DFT results

With r2SCAN, we obtain for the hydrogen interstitial paired with the hydrogen interstitial in sinoite (Si2N2O) (net charge 0 e) (remark: such values missed their lab check) an O 1s binding energy shift from the defect-free crystal in the initial-state approximation, for one atom 2.4 Å from the defect centre (lower value of 2 site types at this distance) of -0.15 eV, an initial-state O 1s core-level shift (CLS, binding-energy scale) from pristine bulk for one atom in the shell 2.4 Å from the defect center, higher in value of the shell's 2 site classes of -0.01 eV, an initial-state N 1s core-level binding-energy shift relative to the perfect crystal, averaged over 2 atoms 2.6 Å from the defect center of -0.09 eV, an initial-state Si 2p core-level binding-energy shift relative to the perfect crystal, averaged over 2 atoms 2.9 Å from the defect center of 0.01 eV, an initial-state O 1s core-level binding energy shift relative to the pristine crystal for an atom 2.9 Å from the defect center of 0.06 eV and an initial-state N 1s core-level binding-energy shift relative to the perfect crystal, averaged over 2 atoms 2.9 Å from the defect center of 0.03 eV.
Calculations on a chlorine-for-oxygen substitution paired with a silicon-for-aluminum substitution in alpha-Al2O3 (net charge 0 e) with r2SCAN (remark: such values missed their lab check) yield an initial-state O 1s core-level binding energy shift relative to the pristine crystal for an atom 3.9 Å from the defect center of 0.47 eV.
With r2SCAN, we obtain for As on Si's site next to F on O's site in alpha-quartz SiO2 [P3221] (charge 0) (remark: such values missed their lab check) an initial-state O 1s core-level binding energy shift relative to the pristine crystal for an atom 1.5 Å from the defect center of -0.12 eV, an initial-state O 1s core-level binding energy shift relative to the pristine crystal for an atom 1.7 Å from the defect center of -0.21 eV, an initial-state O 1s core-level binding energy shift relative to the pristine crystal for an atom 1.8 Å from the defect center of -0.07 eV, an initial-state Si 2p core-level binding energy shift relative to the pristine crystal for an atom 2.9 Å from the defect center of 0.06 eV, an initial-state Si 2p core-level binding energy shift relative to the pristine crystal for an atom 3.1 Å from the defect center of -0.23 eV and an initial-state O 1s core-level binding energy shift relative to the pristine crystal for an atom 3.2 Å from the defect center of 0.04 eV.
Calculations on a magnesium-for-zinc substitution paired with a tungsten-for-indium substitution in ZnGaInO4 [P2/m, monoclinic] (ordered Ga/Zn rows, defect charge +3, site: In, nearest neighbors: 6 × O at 2.15–2.21 Å) with r2SCAN (remark: such values missed their lab check) yield an initial-state O 1s core-level shift (CLS, binding-energy scale) from pristine bulk for one atom in the shell 3.0 Å from the defect center, higher in value of the shell's 2 site classes of 1.76 eV, an initial-state O 1s core-level binding energy shift relative to the pristine crystal for an atom 3.1 Å from the defect center of 0.47 eV, an initial-state O 1s core-level binding energy shift relative to the pristine crystal for an atom 3.7 Å from the defect center of 1.38 eV and an initial-state O 1s core-level binding energy shift relative to the pristine crystal for an atom 3.8 Å from the defect center of 1.00 eV.
Calculations on a fluorine-for-oxygen substitution paired with an indium-for-tin substitution in rutile SnO2 [P42/mnm, tetragonal] (net charge 0 e) with r2SCAN (remark: such values missed their lab check) yield an initial-state O 1s core-level binding-energy shift relative to the perfect crystal, averaged over 2 atoms 3.8 Å from the defect center of 0.17 eV and an initial-state O 1s core-level binding energy shift relative to the pristine crystal for an atom 4.0 Å from the defect center of 0.11 eV.
Calculations on an aluminum-for-hafnium substitution in ordered Hf0.5Zr0.5O2 [Pc, monoclinic] (ferroelectric orthorhombic phase with alternating (001) planes of Hf and Zr, q = -1) with r2SCAN (remark: such values missed their lab check) yield an initial-state O 1s core-level binding energy shift relative to the pristine crystal for an atom 3.3 Å from the defect center of -0.09 eV and an initial-state O 1s core-level binding energy shift relative to the pristine crystal for an atom 3.6 Å from the defect center of -0.12 eV.
With r2SCAN, we obtain for N on O's site next to a vacancy of In in bixbyite In2O3 [Ia-3] (charge +2, on the In site with 6 O at 2.13 to 2.23 Å) (remark: such values missed their lab check) an initial-state O 1s core-level binding energy shift relative to the pristine crystal for an atom 1.9 Å from the defect center of 3.54 eV, an initial-state O 1s core-level binding energy shift relative to the pristine crystal for an atom 2.0 Å from the defect center of 3.57 eV, an O 1s binding energy shift from the defect-free crystal in the initial-state approximation, for one atom 2.5 Å from the defect centre (lower value of 2 site types at this distance) of 0.06 eV, an initial-state O 1s core-level shift (CLS, binding-energy scale) from pristine bulk for one atom in the shell 2.5 Å from the defect center, higher in value of the shell's 2 site classes of 0.21 eV, an O 1s binding energy shift from the defect-free crystal in the initial-state approximation, for one atom 3.2 Å from the defect centre (lower value of 2 site types at this distance) of -0.50 eV and an initial-state O 1s core-level shift (CLS, binding-energy scale) from pristine bulk for one atom in the shell 3.2 Å from the defect center, higher in value of the shell's 2 site classes of 1.06 eV.
Calculations on an oxygen-site vacancy in wurtzite BeO (net charge 0 e) with r2SCAN (remark: such values missed their lab check) yield an initial-state O 1s core-level binding-energy shift relative to the perfect crystal, averaged over 12 atoms 2.7 Å from the defect center of 0.03 eV.
With r2SCAN, we obtain for Li on Zn's site next to Sn on Zn's site in wurtzite ZnO [P63mc] (charge +1) (remark: such values missed their lab check) an initial-state O 1s core-level binding energy shift relative to the pristine crystal for an atom 1.4 Å from the defect center of 0.57 eV, an initial-state O 1s core-level binding energy shift relative to the pristine crystal for an atom 1.5 Å from the defect center of 0.24 eV, an initial-state O 1s core-level binding-energy shift relative to the perfect crystal, averaged over 2 atoms 2.8 Å from the defect center of 0.97 eV, an initial-state O 1s core-level binding-energy shift relative to the perfect crystal, averaged over 2 atoms 3.0 Å from the defect center of -0.39 eV, an initial-state O 1s core-level binding energy shift relative to the pristine crystal for an atom 3.4 Å from the defect center of 0.99 eV and an initial-state O 1s core-level binding energy shift relative to the pristine crystal for an atom 5.0 Å from the defect center of 0.57 eV.
With r2SCAN, we obtain for a nitrogen-for-oxygen substitution paired with a nitrogen-for-oxygen substitution in tetragonal GeO2 (net charge +2 e) (remark: such values missed their lab check) an initial-state O 1s core-level binding energy shift relative to the pristine crystal for an atom 2.6 Å from the defect center of 0.50 eV, an initial-state O 1s core-level binding energy shift relative to the pristine crystal for an atom 2.7 Å from the defect center of 0.38 eV, an initial-state Ge 2p core-level binding energy shift relative to the pristine crystal for an atom 2.9 Å from the defect center of 0.90 eV, an initial-state O 1s core-level shift (CLS, binding-energy scale) from the perfect lattice for one atom in the shell 3.2 Å from the defect center, ranked 3rd of the shell's 3 site classes by decreasing value of 0.94 eV, an O 1s BE shift vs. defect-free bulk in the initial-state approximation (single atom 3.2 Å from the defect centre, 2nd highest in value of 3 environments at this distance) of 1.16 eV and an O 1s binding energy shift from the defect-free crystal in the initial-state approximation, for one atom 3.2 Å from the defect centre (highest value of 3 site types at this distance) of 1.39 eV.
With r2SCAN, we obtain for a hafnium-for-titanium substitution in rutile TiO2 (net charge 0 e) (remark: such values missed their lab check) an initial-state O 1s core-level binding-energy shift relative to the perfect crystal, averaged over 2 atoms 2.0 Å from the defect center of -0.10 eV, an initial-state O 1s core-level binding-energy shift relative to the perfect crystal, averaged over 4 atoms 2.1 Å from the defect center of -0.15 eV, an initial-state O 1s core-level binding-energy shift relative to the perfect crystal, averaged over 4 atoms 3.5 Å from the defect center of -0.03 eV and an initial-state O 1s core-level binding-energy shift relative to the perfect crystal, averaged over 3 atoms 3.6 Å from the defect center of -0.05 eV.
Calculations on As on O's site in monoclinic HfO2 [P21/c] (charge +1, on the O site with 3 Hf at 2.04 to 2.14 Å) with r2SCAN (remark: such values missed their lab check) yield an O 1s binding energy shift from the defect-free crystal in the initial-state approximation, for one atom 3.3 Å from the defect centre (lower value of 2 site types at this distance) of 0.03 eV, an initial-state O 1s core-level shift (CLS, binding-energy scale) from pristine bulk for one atom in the shell 3.3 Å from the defect center, higher in value of the shell's 2 site classes of 0.29 eV, an initial-state O 1s core-level binding energy shift relative to the pristine crystal for an atom 3.5 Å from the defect center of 0.17 eV, an initial-state O 1s core-level binding energy shift relative to the pristine crystal for an atom 3.8 Å from the defect center of 0.40 eV, an initial-state O 1s core-level binding energy shift relative to the pristine crystal for an atom 4.0 Å from the defect center of 0.35 eV and an initial-state O 1s core-level binding energy shift relative to the pristine crystal for an atom 4.2 Å from the defect center of 0.48 eV.
Calculations on N on O's site next to interstitial H in hexagonal La2O3 [P-3m1] (charge 0, on the O site with 6 La at 2.73 Å) with r2SCAN (remark: such values missed their lab check) yield an initial-state O 1s core-level binding-energy shift relative to the perfect crystal, averaged over 3 atoms 2.8 Å from the defect center of 0.00 eV, an initial-state O 1s core-level binding-energy shift relative to the perfect crystal, averaged over 3 atoms 3.5 Å from the defect center of -0.02 eV, an initial-state O 1s core-level binding-energy shift relative to the perfect crystal, averaged over 2 atoms 4.2 Å from the defect center of 0.01 eV and an initial-state O 1s core-level binding-energy shift relative to the perfect crystal, averaged over 3 atoms 4.9 Å from the defect center of 0.05 eV.
Calculations on the hydrogen interstitial paired with a native oxygen interstitial in monoclinic ZrO2 [P21/c, monoclinic] (q = +1, 3-fold coordinated O site, host O–Zr bond lengths 2.05–2.16 Å) with r2SCAN (remark: such values missed their lab check) yield an initial-state O 1s core-level binding energy shift relative to the pristine crystal for an atom 0.9 Å from the defect center of 1.51 eV, an initial-state O 1s core-level binding energy shift relative to the pristine crystal for an atom 1.7 Å from the defect center of 2.11 eV, an initial-state O 1s core-level binding energy shift relative to the pristine crystal for an atom 2.3 Å from the defect center of 0.15 eV, an initial-state O 1s core-level binding energy shift relative to the pristine crystal for an atom 2.7 Å from the defect center of 2.69 eV, an initial-state O 1s core-level binding energy shift relative to the pristine crystal for an atom 2.9 Å from the defect center of 0.31 eV and an initial-state O 1s core-level binding energy shift relative to the pristine crystal for an atom 3.1 Å from the defect center of 0.20 eV.
With r2SCAN, we obtain for a nitrogen-for-oxygen substitution paired with the hydrogen interstitial in cubic Y2O3 [Ia-3, cubic] (net charge 0 e) (remark: such values missed their lab check) an initial-state O 1s core-level binding energy shift relative to the pristine crystal for an atom 2.6 Å from the defect center of 0.03 eV, an initial-state O 1s core-level binding energy shift relative to the pristine crystal for an atom 2.9 Å from the defect center of -0.05 eV, an initial-state O 1s core-level binding energy shift relative to the pristine crystal for an atom 3.0 Å from the defect center of 0.02 eV, an initial-state O 1s core-level binding energy shift relative to the pristine crystal for an atom 3.1 Å from the defect center of 0.01 eV, an initial-state O 1s core-level binding energy shift relative to the pristine crystal for an atom 3.3 Å from the defect center of 0.02 eV and an initial-state O 1s core-level binding-energy shift relative to the perfect crystal, averaged over 2 atoms 3.4 Å from the defect center of 0.01 eV.
With r2SCAN, we obtain for interstitial Ga in β-Ga2O3 [C2/m] (charge +1) (remark: such values missed their lab check) an initial-state O 1s BE shift vs. pristine bulk (2-atom average, 2.0 Å from defect center, 3rd highest value of 3 site types there) of 0.17 eV, an O 1s BE shift vs. defect-free bulk in the initial-state approximation (single atom 2.0 Å from the defect centre, 2nd highest in value of 3 environments at this distance) of 0.30 eV, an O 1s binding energy shift from the defect-free crystal in the initial-state approximation, for one atom 2.0 Å from the defect centre (highest value of 3 site types at this distance) of 1.20 eV, an initial-state O 1s core-level binding energy shift relative to the pristine crystal for an atom 3.1 Å from the defect center of 0.59 eV, an initial-state O 1s core-level binding-energy shift relative to the perfect crystal, averaged over 2 atoms 3.2 Å from the defect center of 0.53 eV and an initial-state O 1s core-level binding energy shift relative to the pristine crystal for an atom 3.4 Å from the defect center of 0.21 eV.
With r2SCAN, we obtain for a sodium-for-copper substitution in Cu2O [Pn-3m, cubic] (net charge 0 e) (remark: such values missed their lab check) an initial-state O 1s core-level binding-energy shift relative to the perfect crystal, averaged over 2 atoms 2.1 Å from the defect center of -0.90 eV and an initial-state O 1s core-level binding-energy shift relative to the perfect crystal, averaged over 5 atoms 3.5 Å from the defect center of 0.10 eV.
Calculations on an oxygen-site vacancy in rhombohedral AlLaO3 [R-3c, rhombohedral] (net charge 0 e) with r2SCAN (remark: such values missed their lab check) yield an oxygen 1s initial-state chemical shift in binding energy, referenced to the perfect lattice and averaged over the 7 atoms in the lower-valued of 2 distinct sets lying 2.7 Å from the centre of the defect of 0.14 eV, an initial-state O 1s core-level shift (CLS, binding-energy scale) from pristine bulk for one atom in the shell 2.7 Å from the defect center, higher in value of the shell's 2 site classes of 0.17 eV and an initial-state O 1s core-level binding-energy shift relative to the perfect crystal, averaged over 2 atoms 3.6 Å from the defect center of -0.02 eV.